| Formula | Case | Functional | Remark | Result |
|---|---|---|---|---|
| amorphous indium gallium zinc oxide with an atomic ratio of In:Ga:Zn = 1:3:6 | O atom (bonded to 2 Ga and 1 Zn; 3.23 Å from the defect) at interstitial H (charge -1; as a hydroxyl; nearest metals Zn at 2.4 Å, Ga at 2.4 Å, Zn at 2.6 Å, Ga at 2.9 Å and Zn at 3.2 Å) | DFT (r2SCAN) | such values missed their lab check; a learned potential made the glass; it may ionize in a larger cell; metals trap two of the electrons, and in HSE06 such forms are almost never as stable as charge +1 | quadrupole coupling C_Q of ¹⁷O 6.11 MHz; field-gradient asymmetry η 0.33 |
| melt-quenched amorphous InGaZnO4 (quench rate 3 K/ps) | O atom (bonded to 1 In and 3 Zn at 1.91 to 2.16 Å), pristine, quenched model 4 | HSE06 on r²SCAN geometries | such values missed their lab check; a learned potential made the glass | quadrupole coupling C_Q of ¹⁷O 1.91 MHz |